DFT results

diamond cubic Si (Fd-3m), interstitial Pt, neutral, 1e20 defects/cm³ by HSE06 (partly with r2SCAN force constants) + T-matrix and Boltzmann transport (remark: the same calculation in r2SCAN missed its lab check; from a small supercell, whose images affect the defect strongly; rough, as an atom is too loosely held to be harmonic) -> average rate of phonon scattering by defects at 1 THz 1.5 ns⁻¹, average rate of phonon scattering by defects at 1.5 THz 23 ns⁻¹, average rate of phonon scattering by defects at 2 THz 620 ns⁻¹, average rate of phonon scattering by defects at 3 THz 51 ns⁻¹, average rate of phonon scattering by defects at 4 THz 100 ns⁻¹, average rate of phonon scattering by defects at 6 THz 130 ns⁻¹
wurtzite aluminum nitride, P<sub>N</sub>, neutral, 1e20 defects/cm³ by PBEsol (partly with r2SCAN force constants) + T-matrix and Boltzmann transport (remark: the same calculation in r2SCAN missed its lab check) -> average rate of phonon scattering by defects at 2 THz 0.45 ns⁻¹, average rate of phonon scattering by defects at 3 THz 3.7 ns⁻¹, average rate of phonon scattering by defects at 4 THz 29 ns⁻¹, average rate of phonon scattering by defects at 6 THz 150 ns⁻¹, average rate of phonon scattering by defects at 8 THz 100 ns⁻¹, average rate of phonon scattering by defects at 12 THz 71 ns⁻¹
C (Fd-3m), interstitial Co, charge -1, no free-carrier scattering, 1e20 defects/cm³ by PBEsol (partly with r2SCAN force constants) + T-matrix and Boltzmann transport (remark: the same calculation in r2SCAN missed its lab check on dopants that give free carriers; from a small supercell, whose images affect the defect strongly) -> average rate of phonon scattering by defects at 4 THz 16 ns⁻¹, average rate of phonon scattering by defects at 6 THz 1100 ns⁻¹, average rate of phonon scattering by defects at 8 THz 100 ns⁻¹, average rate of phonon scattering by defects at 12 THz 140 ns⁻¹, average rate of phonon scattering by defects at 16 THz 220 ns⁻¹, average rate of phonon scattering by defects at 24 THz 200 ns⁻¹
cubic gallium arsenide, Mo<sub>i</sub>, neutral, 1e20 defects/cm³ by HSE06 (partly with r2SCAN force constants) + T-matrix and Boltzmann transport (remark: the same calculation in r2SCAN missed its lab check; from a small supercell, whose images affect the defect strongly) -> average rate of phonon scattering by defects at 0.5 THz 0.048 ns⁻¹, average rate of phonon scattering by defects at 1 THz 1.1 ns⁻¹, average rate of phonon scattering by defects at 1.5 THz 13 ns⁻¹, average rate of phonon scattering by defects at 2 THz 120 ns⁻¹, average rate of phonon scattering by defects at 3 THz 100 ns⁻¹, average rate of phonon scattering by defects at 4 THz 130 ns⁻¹
zinc-blende GeSi (F-43m), Fe on Ge's site, ordered model, charge -1, 1 unpaired electron, no free-carrier scattering, 1e20 defects/cm³ by PBEsol (partly with r2SCAN force constants) + T-matrix and Boltzmann transport (remark: the same calculation in r2SCAN missed its lab check on dopants that give free carriers; leaves out scattering by the defect's spin or reorientation; rough, as its electronic state depends on the k-points; the real, disordered material conducts heat much less well) -> average rate of phonon scattering by defects at 0.5 THz 0.44 ns⁻¹, average rate of phonon scattering by defects at 1 THz 18 ns⁻¹, average rate of phonon scattering by defects at 1.5 THz 370 ns⁻¹, average rate of phonon scattering by defects at 2 THz 57 ns⁻¹, average rate of phonon scattering by defects at 3 THz 63 ns⁻¹, average rate of phonon scattering by defects at 4 THz 61 ns⁻¹
zinc-blende boron phosphide, W<sub>B</sub>, charge +1, 2 unpaired electrons, no free-carrier scattering, 1e20 defects/cm³ by PBEsol (partly with r2SCAN force constants) + T-matrix and Boltzmann transport (remark: the same calculation in r2SCAN missed its lab check on dopants that give free carriers; leaves out scattering by the defect's spin or reorientation; from a small supercell, whose images affect the defect strongly) -> average rate of phonon scattering by defects at 1.5 THz 3.2 ns⁻¹, average rate of phonon scattering by defects at 2 THz 38 ns⁻¹, average rate of phonon scattering by defects at 3 THz 110 ns⁻¹, average rate of phonon scattering by defects at 4 THz 41 ns⁻¹, average rate of phonon scattering by defects at 6 THz 160 ns⁻¹, average rate of phonon scattering by defects at 8 THz 160 ns⁻¹
3C-silicon carbide, Pt<sub>C</sub>, charge +2, no free-carrier scattering, 1e20 defects/cm³ by HSE06 (partly with r2SCAN force constants) + T-matrix and Boltzmann transport (remark: the same calculation in r2SCAN missed its lab check on dopants that give free carriers; the defect's scattering is probably a little low; from a small supercell, whose images affect the defect strongly) -> average rate of phonon scattering by defects at 2 THz 25 ns⁻¹, average rate of phonon scattering by defects at 3 THz 100 ns⁻¹, average rate of phonon scattering by defects at 4 THz 27 ns⁻¹, average rate of phonon scattering by defects at 6 THz 35 ns⁻¹, average rate of phonon scattering by defects at 8 THz 100 ns⁻¹, average rate of phonon scattering by defects at 12 THz 120 ns⁻¹
ZnInGaO4 (R3m), vacancy on O's site, ordered model, (1 Ga + 3 Zn)-coordinated O site, charge +2, no free-carrier scattering, 1e20 defects/cm³ by HSE06 (partly with r2SCAN force constants) + T-matrix and Boltzmann transport (remark: the same calculation in r2SCAN missed its lab check on dopants that give free carriers; the defect's scattering is probably a little low; the real, disordered material conducts heat much less well; a lower structure may have been missed; this charge state may not be the stable one) -> average rate of phonon scattering by defects at 0.5 THz 0.083 ns⁻¹, average rate of phonon scattering by defects at 1 THz 1.3 ns⁻¹, average rate of phonon scattering by defects at 1.5 THz 7.1 ns⁻¹, average rate of phonon scattering by defects at 2 THz 42 ns⁻¹, average rate of phonon scattering by defects at 3 THz 89 ns⁻¹, average rate of phonon scattering by defects at 4 THz 73 ns⁻¹
alpha-aluminum oxide (No. 167), P<sub>Al</sub>, charge -2, P relaxed off the site, no free-carrier scattering, 1e20 defects/cm³ by r2SCAN + T-matrix and Boltzmann transport (remark: this method missed its lab check on dopants that give free carriers; the defect's scattering is probably a little low) -> average rate of phonon scattering by defects at 2 THz 2.4 ns⁻¹, average rate of phonon scattering by defects at 3 THz 15 ns⁻¹, average rate of phonon scattering by defects at 4 THz 78 ns⁻¹, average rate of phonon scattering by defects at 6 THz 300 ns⁻¹, average rate of phonon scattering by defects at 8 THz 260 ns⁻¹, average rate of phonon scattering by defects at 12 THz 240 ns⁻¹
B1 magnesium oxide, Ni<sub>Mg</sub>, neutral, 2 unpaired electrons, 1e20 defects/cm³ by r2SCAN + T-matrix and Boltzmann transport (remark: this method missed its lab check; leaves out scattering by the defect's spin or reorientation) -> average rate of phonon scattering by defects at 2 THz 0.22 ns⁻¹, average rate of phonon scattering by defects at 3 THz 1.4 ns⁻¹, average rate of phonon scattering by defects at 4 THz 6.7 ns⁻¹, average rate of phonon scattering by defects at 6 THz 110 ns⁻¹, average rate of phonon scattering by defects at 8 THz 46 ns⁻¹, average rate of phonon scattering by defects at 12 THz 26 ns⁻¹
monoclinic hafnia (No. 14), Li<sub>Hf</sub>, charge -3, no free-carrier scattering, 1e20 defects/cm³ by r2SCAN + T-matrix and Boltzmann transport (remark: this method missed its lab check on dopants that give free carriers; the defect's scattering is probably a little low; the host's anharmonic force constants fit less well than usual; rough, as an atom is too loosely held to be harmonic) -> average rate of phonon scattering by defects at 1.5 THz 16 ns⁻¹, average rate of phonon scattering by defects at 2 THz 53 ns⁻¹, average rate of phonon scattering by defects at 3 THz 100 ns⁻¹, average rate of phonon scattering by defects at 4 THz 98 ns⁻¹, average rate of phonon scattering by defects at 6 THz 120 ns⁻¹, average rate of phonon scattering by defects at 8 THz 130 ns⁻¹
β-silicon nitride (No. 176), B<sub>Si</sub>, charge -1, no free-carrier scattering, 1e20 defects/cm³ by r2SCAN + T-matrix and Boltzmann transport (remark: this method missed its lab check on dopants that give free carriers; the defect's scattering is probably a little low; this method makes the pure crystal's conductivity far too high) -> average rate of phonon scattering by defects at 2 THz 0.088 ns⁻¹, average rate of phonon scattering by defects at 3 THz 0.70 ns⁻¹, average rate of phonon scattering by defects at 4 THz 1.5 ns⁻¹, average rate of phonon scattering by defects at 6 THz 6.3 ns⁻¹, average rate of phonon scattering by defects at 8 THz 24 ns⁻¹, average rate of phonon scattering by defects at 12 THz 49 ns⁻¹
beta-Ga2O3 (C2/m), Fe on Ga's site, octahedral Ga site, charge +2, 3 unpaired electrons, no free-carrier scattering, 1e20 defects/cm³ by PBEsol (partly with r2SCAN force constants) + T-matrix and Boltzmann transport (remark: the same calculation in r2SCAN missed its lab check on dopants that give free carriers; the defect's scattering is probably a little low; leaves out scattering by the defect's spin or reorientation; the change in the bonds probably reaches beyond the atoms calculated; the longest shear waves are probably too slow; sensitive to a small gap between the defect's levels) -> average rate of phonon scattering by defects at 1 THz 0.66 ns⁻¹
B3 aluminum phosphide, O<sub>P</sub>, charge +1, O relaxed off the site, no free-carrier scattering, 1e20 defects/cm³ by HSE06 (partly with r2SCAN force constants) + T-matrix and Boltzmann transport (remark: the same calculation in r2SCAN missed its lab check on dopants that give free carriers; the defect's scattering is probably a little low) -> average rate of phonon scattering by defects at 1 THz 0.17 ns⁻¹, average rate of phonon scattering by defects at 1.5 THz 1.1 ns⁻¹, average rate of phonon scattering by defects at 2 THz 4.6 ns⁻¹, average rate of phonon scattering by defects at 3 THz 57 ns⁻¹, average rate of phonon scattering by defects at 4 THz 86 ns⁻¹, average rate of phonon scattering by defects at 6 THz 110 ns⁻¹
rutile tin dioxide (No. 136), Zn<sub>Sn</sub>, charge -2, no free-carrier scattering, 1e20 defects/cm³ by r2SCAN + T-matrix and Boltzmann transport (remark: this method missed its lab check on dopants that give free carriers; the defect's scattering is probably a little low; the change in the bonds probably reaches beyond the atoms calculated) -> average rate of phonon scattering by defects at 1.5 THz 0.82 ns⁻¹, average rate of phonon scattering by defects at 2 THz 2.5 ns⁻¹, average rate of phonon scattering by defects at 3 THz 19 ns⁻¹, average rate of phonon scattering by defects at 4 THz 37 ns⁻¹, average rate of phonon scattering by defects at 6 THz 59 ns⁻¹, average rate of phonon scattering by defects at 8 THz 80 ns⁻¹
wurtzite gallium nitride (No. 186), Na<sub>Ga</sub>, charge -2, no free-carrier scattering, 1e20 defects/cm³ by PBEsol (partly with r2SCAN force constants) + T-matrix and Boltzmann transport (remark: the same calculation in r2SCAN missed its lab check on dopants that give free carriers; the defect's scattering is probably a little low) -> average rate of phonon scattering by defects at 1 THz 0.15 ns⁻¹, average rate of phonon scattering by defects at 1.5 THz 0.72 ns⁻¹, average rate of phonon scattering by defects at 2 THz 2.3 ns⁻¹, average rate of phonon scattering by defects at 3 THz 13 ns⁻¹, average rate of phonon scattering by defects at 4 THz 48 ns⁻¹, average rate of phonon scattering by defects at 6 THz 29 ns⁻¹
3C-gallium phosphide, P vacancy, charge +1, no free-carrier scattering, 1e20 defects/cm³ by r2SCAN + T-matrix and Boltzmann transport (remark: this method missed its lab check on dopants that give free carriers; the defect's scattering is probably a little low; a lower structure may have been missed; this charge state may not be the stable one; rough, as an atom is too loosely held to be harmonic) -> average rate of phonon scattering by defects at 0.5 THz 0.50 ns⁻¹, average rate of phonon scattering by defects at 1 THz 55 ns⁻¹, average rate of phonon scattering by defects at 1.5 THz 130 ns⁻¹, average rate of phonon scattering by defects at 2 THz 28 ns⁻¹, average rate of phonon scattering by defects at 3 THz 63 ns⁻¹
bixbyite In2O3 (Ia-3), Na on In's site, C2-symmetric In site, neutral, 1e20 defects/cm³ by PBEsol (partly with r2SCAN force constants) + T-matrix and Boltzmann transport (remark: the same calculation in r2SCAN missed its lab check) -> average rate of phonon scattering by defects at 0.5 THz 0.13 ns⁻¹, average rate of phonon scattering by defects at 1 THz 2.2 ns⁻¹, average rate of phonon scattering by defects at 1.5 THz 13 ns⁻¹, average rate of phonon scattering by defects at 2 THz 45 ns⁻¹, average rate of phonon scattering by defects at 3 THz 71 ns⁻¹, average rate of phonon scattering by defects at 4 THz 89 ns⁻¹
cubic aluminum arsenide, Mo<sub>Al</sub>, charge +1, 2 unpaired electrons, no free-carrier scattering, 1e20 defects/cm³ by r2SCAN + T-matrix and Boltzmann transport (remark: this method missed its lab check on dopants that give free carriers; the defect's scattering is probably a little low; leaves out scattering by the defect's spin or reorientation) -> average rate of phonon scattering by defects at 0.5 THz 0.023 ns⁻¹, average rate of phonon scattering by defects at 1 THz 0.44 ns⁻¹, average rate of phonon scattering by defects at 1.5 THz 3.4 ns⁻¹, average rate of phonon scattering by defects at 2 THz 34 ns⁻¹, average rate of phonon scattering by defects at 3 THz 59 ns⁻¹, average rate of phonon scattering by defects at 4 THz 49 ns⁻¹
wurtzite zinc oxide, H<sub>O</sub>, charge +1, no free-carrier scattering, 1e20 defects/cm³ by r2SCAN + T-matrix and Boltzmann transport (remark: this method missed its lab check on dopants that give free carriers; the defect's scattering is probably a little low; rough, as an atom is too loosely held to be harmonic) -> average rate of phonon scattering by defects at 1.5 THz 14 ns⁻¹, average rate of phonon scattering by defects at 2 THz 97 ns⁻¹, average rate of phonon scattering by defects at 3 THz 40 ns⁻¹, average rate of phonon scattering by defects at 4 THz 50 ns⁻¹
alpha-germanium, Ta<sub>Ge</sub>, charge -1, 2 unpaired electrons, no free-carrier scattering, 1e20 defects/cm³ by HSE06 (partly with r2SCAN force constants) + T-matrix and Boltzmann transport (remark: the same calculation in r2SCAN missed its lab check on dopants that give free carriers; leaves out scattering by the defect's spin or reorientation; from a small supercell, whose images affect the defect strongly) -> average rate of phonon scattering by defects at 0.5 THz 0.099 ns⁻¹, average rate of phonon scattering by defects at 1 THz 2.1 ns⁻¹, average rate of phonon scattering by defects at 1.5 THz 31 ns⁻¹, average rate of phonon scattering by defects at 2 THz 180 ns⁻¹, average rate of phonon scattering by defects at 3 THz 76 ns⁻¹, average rate of phonon scattering by defects at 4 THz 20 ns⁻¹
zinc-blende InP (F-43m), F on P's site, neutral, F relaxed off the site, like an interstitial beside a vacancy, 1e20 defects/cm³ by r2SCAN + T-matrix and Boltzmann transport (remark: this method missed its lab check; rough, as an atom is too loosely held to be harmonic) -> average rate of phonon scattering by defects at 0.5 THz 0.37 ns⁻¹, average rate of phonon scattering by defects at 1 THz 17 ns⁻¹, average rate of phonon scattering by defects at 1.5 THz 75 ns⁻¹, average rate of phonon scattering by defects at 2 THz 62 ns⁻¹, average rate of phonon scattering by defects at 3 THz 95 ns⁻¹
cubic boron arsenide, Fe<sub>i</sub>, neutral, 2 unpaired electrons, 1e20 defects/cm³ by HSE06 (partly with r2SCAN force constants) + T-matrix and Boltzmann transport (remark: the same calculation in r2SCAN missed its lab check; leaves out scattering by the defect's spin or reorientation; from a small supercell, whose images affect the defect strongly) -> average rate of phonon scattering by defects at 1.5 THz 0.26 ns⁻¹, average rate of phonon scattering by defects at 2 THz 0.92 ns⁻¹, average rate of phonon scattering by defects at 3 THz 6.8 ns⁻¹, average rate of phonon scattering by defects at 4 THz 43 ns⁻¹, average rate of phonon scattering by defects at 6 THz 98 ns⁻¹, average rate of phonon scattering by defects at 8 THz 72 ns⁻¹